Calculated properties

Calculations on gaseous P(OEt) (name: ethoxophosphorus) with G0W0@ωB97X-D3(BJ)//ωB97X-D3(BJ) (remark: not checked against measurements) yield a binding energy of occupied level 1 counted down from the HOMO, degenerate levels counted once of 8.3 eV, a binding energy of occupied level 2 counted down from the HOMO, degenerate levels counted once of 8.8 eV, a binding energy of occupied level 3 counted down from the HOMO, degenerate levels counted once of 11.8 eV, a binding energy of occupied level 4 counted down from the HOMO, degenerate levels counted once of 12.4 eV, a binding energy of occupied level 5 counted down from the HOMO, degenerate levels counted once of 12.5 eV and a binding energy of occupied level 6 counted down from the HOMO, degenerate levels counted once of 13.5 eV.
With r²SCAN on HSE06 geometries, we obtain for a substitutional Ni impurity at the Zr site in monoclinic zirconia in P21/c (charge +2, spin 1, about C1 symmetry, nucleus: Ni with 6 O at 1.84 to 2.00 Å, part of the defect, 1.92 Å from the atom with the most spin) (remark: a lower, rearranged state exists) an atomic spin population (Voronoi partitioning) of -0.005 electrons.
With r²SCAN+rVV10 on rev-vdW-DF2 geometries, we obtain for an ordered monolayer of the sulfonic acid C12H26O3S (R-SO3H → RSO3* + ½ H2, R = dodecyl) on clean Cu(100) single-crystal surface (remark: not checked against measurements; a small difference, which magnifies errors) a ΔE per added molecule (4.51 → 5.26 molecules/nm², ΔE < 0 favorable) of -2.1 eV.
Calculations on the second intermediate in the aqueous cleavage of the Si-Si bond of Si(SiH3)F2-SiH3 (a cluster model of silicon) by F⁻ (1 further explicit water, etchant at 1 mol/L, associative path; at this point: with the bond broken and a new group on the center) with ωB97M-V/SMD//B3LYP-D4 yield a bond order (Wiberg) of the Si–Si linkage to the departing fragment of 0.03, an IAO charge on the central Si atom of 1.66 e and an IAO atomic charge on the departing Si atom of -0.25 e.
With HSE06, we obtain for an In atom (bonded to 4 O at 2.01 to 2.18 Å; 2.3 Å from the defect's centre; 1.1 Å into the amorphous In3GaZn2O8 from the interface) at an O vacancy (charge +2; 0.6 Å into the amorphous In3GaZn2O8 from the interface) in a stack of amorphous Al2O3 film on amorphous In3GaZn2O8 (remark: one small model of the interface; includes a wider rearrangement of the stack; atoms move off their sites) a q_IAO(In) in the ground state of 1.24 e.
With RPBE-D3//r²SCAN+rVV10, we obtain for adsorbed ZrCl4 on an unsupported MoSe2 monolayer (molecular adsorbate, areal density 0.66 nm⁻²) (remark: not checked against measurements) an E_slab+ads − E_slab − E_ads,free of -0.52 eV.
With r²SCAN+rVV10, we obtain for F-covered GaN(0001) having three F atoms for each four uppermost Ga, at an adsorbed HF coverage of 3.8 nm⁻² (cell area 1.05 nm²) (remark: a rebuilt layer, which a real surface needn't reach; the polar slab has an unscreened field) a mean net Bader charge before modification, lifted surface N atoms bonded to 3 added H atoms of -1.67 e and a mean Bader charge of lifted surface N bonded to 3 H from the added atoms, after modification of -1.22 e.
Calculations on amorphous indium gallium oxide (In:Ga = 1:5 in atomic ratio) with interstitial oxygen (where at net charge 0 the defect is a peroxide dumbbell, its two O ends bound to Ga at 2.00/2.09 Å and 1.87/1.99 Å respectively) with HSE06 (remark: a learned potential made the glass; not checked against measurements, and a related check on crystals missed; a single hole may be bound too weakly; one site in one model; includes a lasting rearrangement of the glass) yield an E_CBM - E(0/-1) of 0.77 eV and an E(0/-1) - E_VBM of 2.42 eV.
With PBEsol, we obtain for the solute Pb on the (110) surface of Mo in Im-3m (unreconstructed, with the step along [1-11], on the vicinal (5 4 -1) surface with terraces 11.5 Å wide, one Pb per 8.1 Å of step, with Pb attached to the step as an adatom) a vertical position with respect to the bulk-terminated step edge (positive upward) of 0.18 Å, a lateral position relative to the bulk-terminated step edge (lower-terrace side positive) of 2.63 Å and a minimum Pb-Mo distance of 2.90 Å.
Calculations on an O atom (neighbours Ga at 1.87 Å (which has 4 O), Ga at 1.94 Å (4 O), Zn at 2.06 Å (3 O), Zn at 2.07 Å (5 O); 3.0 Å from the defect) at an O vacancy (charge 0; the missing O was bonded to 2 Ga and 1 Zn; nearest metals Zn at 1.3 Å, Ga at 1.6 Å, Ga at 2.8 Å, Ga at 3.2 Å and Ga at 3.5 Å) in amorphous GaZnO_x (Ga/Zn = 2/1) (smeared by 1 eV, energy axis anchored to the peak position measured for ZnO) with r²SCAN with a full core hole (remark: such values missed their lab check; a learned potential made the glass; includes a lasting rearrangement of the glass) yield an oxygen K-edge XAS onset (0.25 Mb cross-section threshold) of 532.83 eV, an intensity-weighted mean energy of the O K-edge absorption (528–548 eV) of 538.92 eV, an E_peak (O K-edge XAS, peak 1 of 3) of 535.3 eV, an energy of the 2nd of 3 peaks in the O K-edge XANES of 538.0 eV and an energy of the 3rd of 3 peaks in the O K-edge XAS spectrum of 541.2 eV.
Calculations on an ordered monolayer of the silanetriol C6H3F5O3Si (O-H* + R-Si(OH)3 → O-Si(OH)2R* + H2O, R = pentafluorophenyl) on β-Si3N4(0001) (6.0 OH/nm², 6.0 NH/nm²) (areal density 4 nm⁻², 2-molecule supercell) with rev-vdW-DF2 (remark: this kind of calculation missed its lab check; such changes were mostly too negative; the silanes aren't cross-linked) yield a work function change upon coating (vacuum level shift, no band bending) of -0.46 eV.
Calculations on diffusion of the interstitial O along the metastable form of the Σ5 (310)[001] symmetric tilt grain boundary in θ-CuAl2 with PBEsol (remark: not checked against measurements; metastable, as the host can rebuild around the defect) yield a segregation energy of the defect from the CuAl2 lattice interior (negative = trapped at the boundary) of -0.26 eV.
Calculations on the ligand transfer O* + POCl3 → O-POCl2* + Cl*, which hands Cl to a top Mg atom (originally bonded to 5 O) on adsorbate-free MgO(100) (cell area 1.41 nm²) with transition-state theory on HSE06-D3(BJ)//r²SCAN+rVV10 (remark: not checked against measurements; a lower path may exist) yield a log₁₀ k at 150 °C (k in s⁻¹, from the initial state) of 8.7, a log₁₀ k at 250 °C (k in s⁻¹, from the initial state) of 9.4 and a log₁₀ k at 350 °C (k in s⁻¹, from the initial state) of 9.8.
Calculations on O at an interstitial site in low-density amorphous InGaZnO4, ρ = 5.53 g cm⁻³ with r2SCAN (remark: a learned potential made the glass; not checked against measurements; it may sooner change its charge at some sites; a lower hop is often missed) yield a standard deviation over sites of the lowest single-hop barrier (charge -2, the spare oxide ion moves on) of 0.33 eV.
With transition-state theory on RPBE with r²SCAN+rVV10's prefactor, we obtain for an Al adatom on Rh(100) (remark: the same calculation in r2SCAN+rVV10 missed its lab check on barriers; the prefactor is assumed, and may be tenfold off) an exchange rate per path with a surface atom at 25 °C of 1.8e-06 s⁻¹, an exchange rate per path with a surface atom at 100 °C of 0.0098 s⁻¹, an exchange rate per path with a surface atom at 250 °C of 180 s⁻¹ and an exchange rate per path with a surface atom at 400 °C of 43000 s⁻¹.
With HSE06, we obtain for an As vacancy near the interface of pseudomorphic Al0.25Ga0.75As on GaAs(001) (9.2 Å into the GaAs from interface 1, at a site bonded to 4 Ga) (remark: one site in one model; a metastable level; this method missed its lab check; includes rebonding) a vertical CTL from q = 0 to q = -1 with respect to the GaAs VBM of 1.08 eV, a reorganisation energy released in charge state -1 after vertical charge transition from 0 of 0.48 eV, a vertical CTL from q = -1 to q = 0 with respect to the GaAs VBM of 0.12 eV, a reorganisation energy released in charge state 0 after vertical charge transition from -1 of 0.48 eV and a mass-weighted atomic displacement on charge capture or emission, ΔQ (0/-1) of 11.8 amu^½ Å.